Calculated properties

Mo2Ta (I4/mmm, No. 139), Mn dopant on a Mo site, 1 in 18
functional: r2SCAN+rVV10
D(E) averaged from about 0.4 eV below to about 0.4 eV above EF: 0.439 states/eV per atom

Ca4In2O (I41/amd), (001) surface, 13.7 Å film
functional: LDA
D(E) averaged from about 0.2 eV below to about 0.2 eV above EF: 0.779 states/eV per atom

ordered MnRu2Sb0.5As0.5 (P4/mmm, No. 123)
functional: TM
D(E) averaged from about 0.4 eV below to about 0.4 eV above EF: 0.557 states/eV per atom
spin polarization near the Fermi level: 87.36 %
highest spin moment of any atom: 3.587 Bohr magnetons

AlGaNP (P-4m2, No. 115), Pb dopant on an Al site, 1 in 8
functional: HSE06
ΔE_sub: 3.6 eV

Ru2GaP (P4/mmm), neutral Ru vacancy, 32-atom cell, from the pure elements
functional: HSE06
remark: doubtful: it includes the strain energy of another functional's geometry
E_f: 2.0 eV

Cu3Au (I4/mmm, No. 139), Cd dopant on a Cu site (site 1 of 2), 1 in 24
functional: PBEsol
D(E) averaged from about 0.4 eV below to about 0.4 eV above EF: 0.296 states/eV per atom

Ga3Zr5 (P63/mcm, No. 193), Ti dopant on a Zr site (8-fold site), 1 in 20
functional: HSE06
ΔE_sub: 0.1 eV

CrCuAl (P4/nmm), (001) surface, 8.4 Å film
functional: r2SCAN
mean nearest-neighbour distance: 2.437 Å
z_max − z_min of the slab's atomic positions: 7.063 Å
separation of the closest pair of atoms: 2.355 Å

stannite-type MnCu2GeSe4, Ag dopant on a Cu site, 1 in 8
functional: PBEsol+DMFT
largest persistent d-electron local moment in the paramagnet: 4.387 Bohr magnetons
maximum instantaneous local moment of a d shell: 4.439 Bohr magnetons

In4Ga3As7 (P1), neutral As vacancy (site 2 of 7), 28-atom cell
functional: HSE06
remark: doubtful
total spin magnetic moment of the cell: 0.000 Bohr magnetons
highest spin moment of any atom: 0.000 Bohr magnetons

GaZnCuIr (I-4m2, No. 119), (100) slab, 3.8 Å film
functional: HSE06
D(E) averaged from about 0.2 eV below to about 0.2 eV above EF: 0.283 states/eV per atom

Al5AsTe2Se2 (Immm, No. 71)
functional: HSE06
D(E) averaged from about 0.4 eV below to about 0.4 eV above EF: 0.289 states/eV per atom

Ru2Ni6InSi15 (Cm)
functional: HSE12s
D(E) averaged from about 0.4 eV below to about 0.4 eV above EF: 0.192 states/eV per atom

A15 AuV3, Sc dopant on a vanadium site, 1 in 24
functional: HSE06
remark: doubtful: it includes the strain energy of another functional's geometry
ΔE_sub: 0.0 eV

Zn7Ni5Zr (C2, No. 5)
functional: r2SCAN
a: 9.673 Å
lattice constant b: 8.304 Å
lattice parameter c: 4.909 Å

PdHf2 (Fd-3m, No. 227), neutral Hf vacancy defect (6-fold site), 24-atom cell
functional: TM
D(E) averaged from about 0.4 eV below to about 0.4 eV above EF: 1.128 states/eV per atom

yttrium disilicide (P6/mmm, No. 191), As dopant on a Si site, 1 in 24
functional: HSE06
D(E) averaged from about 0.4 eV below to about 0.4 eV above EF: 0.426 states/eV per atom

Sr4O3F2 (C2/m), (010) surface, 7.2 Å film
functional: PBEsol
CBM depth below vacuum: 1.5 eV

InPdTiMg (P4mm, No. 99)
functional: optB88-vdW
D(E) averaged from about 0.4 eV below to about 0.4 eV above EF: 0.819 states/eV per atom

Ti4Co5Ag (P4/mmm), (110) surface, 8.4 Å film
functional: PBEsol
work function Φ: 4.4 eV

CuAg8 (P-31m, No. 162), (0001) slab, 20.8 Å film
functional: SevenNet-l3i5 (machine-learned potential)
surface energy per unit area: 0.7 J/m2

TiScP (P4/nmm, No. 129), (101) slab, 13.1 Å film
functional: HSE06
work function Φ: 3.1 eV

Zn2IrTi (F-43m, No. 216)
functional: HSE06
remark: doubtful: it includes the strain energy of another functional's geometry
ΔEf: -0.5 eV per atom

Hf2ZrTi3Sn3 (Amm2)
functional: MS-B86bl
volume per atom: 20 Å³ per atom

GdLa3O (Cmmm), Sc substituting for Gd, 1 in 6
functional: PBEsol
a: 7.177 Å
lattice constant b: 7.186 Å
lattice parameter c: 5.069 Å
mean dopant-site bond length (CN = 12): 3.572 Å
volume change per atom: -0.458 %

AuKRbP (Amm2, No. 38), C dopant on a P site (4-fold site), 1 in 8
functional: vdW-DF2
calculated E_gap (HOMO-LUMO): 0.198 eV

FeRbS2O8 (P-3, No. 147), Cl dopant on an O site (4-fold site), 1 in 24
functional: r2SCAN
remark: not the ground state
ΔE_sub: 2.2 eV

1T-NbS2 (P-3m1), Zn substituting for Nb, 1 in 9
functional: r2SCAN+rVV10
D(E) averaged from about 0.4 eV below to about 0.4 eV above EF: 0.425 states/eV per atom

vanadium dioxide (P-1, No. 2), (010) slab, 10.0 Å film
functional: MACE-MPA-0 (machine-learned potential)
surface energy per unit area: 0.5 J/m2

In2ZnPd8, film with its surfaces parallel to the (110) planes, about 12 Å thick (on the ordered crystal's own axes)
functional: r2SCAN
D(E) averaged from about 0.2 eV below to about 0.2 eV above EF: 0.394 states/eV per atom

InCdRbCl6 (P312, No. 149), (11-20) slab, 6.7 Å film
functional: PBEsol
calculated energy gap: 3.4 eV

AgY3Ca3S8 (R-3m, No. 166), neutral Y vacancy defect, 30-atom cell
functional: MS1
calculated largest energy gap near the Fermi level: 0.457 eV
calculated E_gap (HOMO-LUMO): 0.457 eV